At the r2SCAN on r2SCAN+rVV10 geometries level, a surface Ge atom (bonded to 3 Si; level with the surface's top heavy atom) of pristine Si0.5Ge0.5(100) with buckled dimers in a p(2×2) arrangement (remark: one random arrangement of the alloy) shows a Bader effective charge of germanium in the ground state of -0.05 e and a Bader atomic charge q(Ge) in the core-hole final state, hole charge counted of -0.41 e. At the rev-vdW-DF2 level, interstitial H in the subsurface of Si-terminated C54-TiSi2(111) (axes a < b < c, the most weakly bound atom of an adsorbed layer of 10.3 H atoms/nm² (7 per cell), with the others left on the surface, most stable site 2.15 to 4.3 Å deep) (remark: the clean surface is partly reconstructed; the layer reconstructs the surface, and other reconstructions may be lower) shows a vibrational wavenumber of H in the frozen host (lowest of its three modes) of 781 cm^-1, a median of the three hydrogen vibration frequencies in the rigid-lattice approximation of 977 cm^-1 and a H vibrational frequency (highest of three modes, frozen lattice) of 1475 cm^-1.